formula, symmetry, case, functional, remark, result
2H-MoS2 (P63/mmc) with As on 1.56% of the S sites (5.8×10²⁰ cm⁻³), -, "bulk layered crystal, periodic array of neutral dopants, at the undoped r2SCAN+rVV10 lattice, no spin-orbit coupling", TASK on r²SCAN+rVV10 geometries, not checked against measurements, "band velocity relative to the undoped band's (corrected for the array's band folding, at the Fermi surface) 0.96; spectral weight kept by the unfolded band (at the Fermi surface) 88 %; share of the band on As (at the Fermi surface) 2.9 %; share of the band on the replaced atom before doping (at the Fermi surface) 0.5 %"
"hydroxylated α-cristobalite SiO2(101) (single silanols, 4.9 OH/nm²)", -, "band of the Si-O stretch of O bonded to Mo and Si (mixed with the Mo-O stretch of O bonded to Mo and Si; one mode per cell) at the reacting site after the step O-MoCl3(OH)* + H2O → O-MoCl2(OH)2* + HCl (earlier: MoCl5 binds at O-H and loses Cl as HCl, then H2O replaces the grafted group's Cl with OH, releasing HCl), A_cell = 1.6 nm²", r²SCAN+rVV10, the product may have lower forms, mean length of the stretching bonds 1.655 Å; Cartesian force constant between the bond's two atoms (along the bond) 16.9 eV/Å²; share of the named motion in the band 54 %
CCCHCHO(a) → CHCHCC(a) + O(a) on the Ir(100) facet, -, -, harmonic transition-state theory on optB88-vdW//rev-vdW-DF2, the same calculation in rev-vdW-DF2 missed its lab check on barriers, "log10 of the forward rate constant in s⁻¹ (200 °C) 4.3; log10 of the forward rate constant in s⁻¹ (300 °C) 5.8; log10 of the forward rate constant in s⁻¹ (400 °C) 6.8; log10 of the backward rate constant in s⁻¹ (300 °C, per site at unit coverages) 3.1"
a single Al adatom on monolayer 1T-ZrS2, -, -, HSE06+D3(BJ)//r²SCAN+rVV10, the same calculation in r2SCAN+rVV10 missed its lab check on metal adatoms; the program warned about an electronic state; may depend on the cell and k-mesh, adsorption energy from the free atom (negative if bound) -2.653 eV
"threefold-coordinated C with one dangling bond and three C neighbours, near the SiO2/diamond(111) interface", -, "0.7 Å into the diamond from interface 1, total charge 0, reaction: C• + H2 → C-H + H", DFT-r2SCAN, one path at one site in one model; not checked against measurements, energy of the initial state relative to the neutral dangling bond alone and H2 in the gas 0.01 eV; energy of the transition state relative to the neutral dangling bond alone and H2 in the gas 0.55 eV; energy of the final state relative to the neutral dangling bond alone and H2 in the gas 0.10 eV; reaction energy from separated reactants to separated products 0.20 eV
H-terminated Si(100)-(2×1) (one H per dimer atom), -, "band of the symmetric C-H stretch of CH3 bonded to C (6 modes per cell) at the reacting site after the step Si-H* + Hf(NEt2)4 → Si-Hf(NEt2)3* + HNEt2, A_cell = 1.2 nm²", r²SCAN+rVV10, the product may have lower forms, mean length of the stretching bonds 1.093 Å; Cartesian force constant between the bond's two atoms (along the bond) 29.7 eV/Å²
the aqueous reaction H2O + Ti(OH)(OSiH3)3 → SiH3(OH) + Ti(OH)2(OSiH3)2, -, "undissociated molecules at 1 mol/L in pure water, no explicit solvent", PBE0-D3(BJ)/SMD//B3LYP-D4, checked against only a few measurements, Gibbs energy of reaction at 25 °C 14.3 kJ/mol
bare amorphous Al2O3, -, "B atom (bonded to 3 Cl, and to O of the surface) of intact adsorbed BCl3, coverage 0.90 per nm²", PBEsol ΔSCF on r²SCAN+rVV10 geometries, "its lab check passed, but had no case like this; one small patch, and a learned potential made the glass; at best metastable, as a reacted form is lower; a bond of the surface opens", "core-level B 1s binding energy (from the vacuum level of the adsorbate-free surface, calibrated to one measured line) 199.15 eV"
uncoated AlN(10-10) substrate, -, "ordered monolayer of the thiol C11H24S (R-SH → RS* + H*, R = undecyl, H* on a surface anion), 3.24 molecules/nm², 1 per cell", r²SCAN+rVV10 on rev-vdW-DF2 geometries, this kind of calculation missed its lab check; such changes were mostly too negative, "change in work function on coating (the step in the vacuum level, with no band bending) -0.83 eV"
initially clean Pd(111) after adsorption of 5.1 Cl atoms per nm², -, "reaction HCl(g) → Cl(surface) + 1/2 H2(g), A = 0.79 nm² per surface cell", r²SCAN+rVV10, this method missed its lab check; its electronic state is in doubt; r2SCAN+rVV10's magnetism here may be an artefact, mean reaction energy (from zero up to this coverage) -1.10 eV
beta-Si3N4, P63/m, "Al on Si's site next to Hf on Si's site, charge 0, spin 1/2, about Cs symmetry, nucleus: Si with 4 N at 1.69 to 1.76 Å, 3.63 Å from the atom with the most spin, mean of 2 alike", DD-PBE0 on HSE06 geometries, the isotropic part lacks core polarization, isotropic ²⁹Si hyperfine coupling a 3.98 MHz; axial ²⁹Si hyperfine coupling b (A∥ = a + 2b) -0.29 MHz
regular Si-Si bond with added H and Cl near the interface of Si4O5N2 on Si(001), -, "Si side of interface 1, d = 1.0 Å", HISS, one site in one model; one charge is only metastable; its rebonding leaves an atom further out short of a bond; the defect moves or rebonds away from this site; the same calculation in HSE06 missed its lab check, transition level above valence band of Si (-1/-2) 2.01 eV
"hydroxylated monoclinic HfO2(-111), with 2.3 terminal OH and 2.3 bridging OH per nm²", -, "surface Hf atom (bonded to 6 O, and to O of the adsorbate; 1.6 Å below the adsorbate-free surface's top heavy atom; one of 2 alike) beside intact adsorbed SO2, coverage 0.76 per nm²", PBEsol ΔSCF on r²SCAN+rVV10 geometries, "its lab check passed, but had no case like this; its calibration, in a metal, may not carry over; less sure for a transition metal in a compound", "core-level Hf 4f7/2 binding energy (from the vacuum level of the adsorbate-free surface, calibrated to one measured line) 21.25 eV"
monoclinic ZrO2, No. 14, "nitrogen in an interstitial position, μ_tot(q = -2) = 1 μB, μ_tot(q = -3) = 0 μB", DFT-r2SCAN, one charge is never the lowest (negative U), mass-weighted displacement ΔQ between the charge states (-2/-3) 5.47 amu^½ Å; largest displacement of an atom between the charge states (-2/-3) 0.45 Å
O-vacancy defect near the interface of an amorphous Al2O3 film on amorphous SiO2, -, "depth in a-SiO2 = 1.7 Å, relative to interface 1", TASK, one site in one model; a metastable level in HSE06; the same calculation in HSE06 missed its lab check, transition level above valence band of amorphous Al2O3 (+2/+1) 2.36 eV; transition level above valence band of amorphous Al2O3 (+1/0) 1.77 eV
the reaction HfCp(NH)Cl3* → HfCp(NH)Cl2* + Cl* on Hf/N-terminated HfN(100), -, -, optB88-vdW//rev-vdW-DF2, this method puts whole depositions too far uphill, reaction energy (each species adsorbed separately) 0.03 eV
post-reaction complex of the ligand exchange InF3 + SiH2I2 → InF2I + SiH2FI in the gas phase, -, spin multiplicity 1, PW6B95-D3(BJ)//ωB97X-D3(BJ), not checked against measurements, enthalpy at 298 K relative to the separated reactants -198.8 kJ/mol
reaction Rh(acac)3* + O* → Rh(CH3C(O)CHC(CH2)O)(acac)2* + OH* on Rh(211) precovered with 5.6 O per nm², -, "1.78 nm² cell, acac: acetylacetonate", r²SCAN+rVV10//rev-vdW-DF2, "the same calculation in rev-vdW-DF2 missed its lab check on clean surfaces' barriers; the layer rearranges into a higher form than its reference, and a lower one may exist; the slab's lower magnetic state isn't used", activation barrier from the separately adsorbed reactants 1.04 eV
cubic Y2O3, -, "scandium atom occupying an yttrium lattice site, on Y bonded to 6 O at 2.28 Å on average, magnetization 0 μB per cell at charge 0 and 1 μB per cell at charge -1", DFT-HSE06, "from an extrapolated curve; such barriers missed their lab check, and real ones can be far lower", classical capture barrier from the configuration-coordinate curves (electron capture at charge 0) 0.22 eV; Marcus capture barrier (electron capture at charge 0) 0.22 eV
TaP, No. 109, "freestanding (001) thin film (t = 1.14 nm), 8 atomic layers thick, inequivalent surfaces, Ta-terminated top covered by an ordered fluorine overlayer at 9 atoms nm⁻², T = 300 K, current ∥ the more conductive in-plane ⟨100⟩ axis", PBEsol + non-self-consistent spin-orbit coupling on rescaled r²SCAN geometries, not checked against measurements, ballistic conductance per width 7.04 G₀/nm; ballistic conductance per cross-sectional area 0.482 ×10¹⁵ S/m²; ratio to the bulk's ballistic conductance per area 13.5; ratio to the bulk's conductivity (at the same constant relaxation time) 14.1
decomposition of adsorbed CHNC to adsorbed CH and adsorbed CN on the Pt(111) surface, -, -, RPBE//rev-vdW-DF2, not checked against measurements, reaction energy (each species adsorbed separately) -0.33 eV
amorphous indium gallium zinc oxide with an atomic ratio of In:Ga:Zn = 4:1:1, -, "O atom (bonded to 4 In; 2.62 Å from the defect) at an O vacancy holding one H (charge +1; as H on metal; the missing O was bonded to 4 In; nearest metals In at 2.1 Å, In at 2.3 Å, In at 2.5 Å, In at 2.6 Å and Ga at 3.3 Å)", LAK on r²SCAN geometries, "such values missed their lab check; a learned potential made the glass; the sign means little, as η is near 1", quadrupole coupling C_Q of ¹⁷O -2.60 MHz
HF-mediated Zr–O bond scission in the ZrO2 model cluster ZrF3-OZr(OH)3 in water, -, "with 3 extra explicit water molecules and 1 M etchant, route where the new group first attaches to the metal", ωB97M-V/C-PCM//B3LYP-D4, "this method missed its lab check; includes the metal's uptake of water; the metal may hold too few waters; forms with a further bridge, which can be much lower, were left out", Gibbs energy of the product complex relative to the separated reactants (25 °C) -150.3 kJ/mol
wurtzite BeO, No. 186, cerium atom occupying a beryllium lattice site, DD-RSH-CAM, not checked against measurements, emission width at 300 K (electron capture at charge +2) 0.87 eV